First-principles data

| Compound | Symmetry | System | Theory | Remark | Result |
|---|---|---|---|---|---|
| ordered Ba0.8Ca0.2Te | R-3m | - | optB88-vdW | without LO-TO splitting | top zone-centre optical mode 186 1/cm |
| TaNb6VSe4 | I4mm | - | SCAN+rVV10 | - | average volume per atom 18.7 Å^3/atom |
| SrAu2As2 | I4/mmm | - | BLYP | - | average volume per atom 24.8 Å^3/atom |
| HgZn4S4Te | R3m | - | r²SCAN+rVV10 | - | calculated E_gap 0.33 eV |
| Mg2ZnSSe2 | Cmc21 | - | HSE | - | calculated minimum vertical band gap 3.552 eV |
| Ag2PtF6 | R-3 | [1-100], [0001] shear strain component = +2.25% | DFT-LDA | doubtful: it relaxed to a cell whose proportions differ from the given one's by over 8% | strain energy 0.268 meV atom⁻¹; tangential stress 0.303 GPa |
| CdHg3ZnSe5 | Imm2 | at 4 GPa | r²SCAN | - | average volume per atom 26.2 Å^3/atom |
| NiAs-type TiAs | P63/mmc | at 6 GPa | GGA-PBEsol | - | density of states within about 0.2 eV of the Fermi energy 0.772 states/eV per atom; mean Fermi velocity ⟨vF⟩ 3.145 10⁵ m/s; direction-averaged ωp 3.565 eV; Drude ħω_p (ab-plane component) 3.152 eV; intraband plasma frequency ωp (E ∥ c) 4.274 eV; directionally averaged resistivity–mean free path product 12.73 10⁻¹⁶ Ω m² |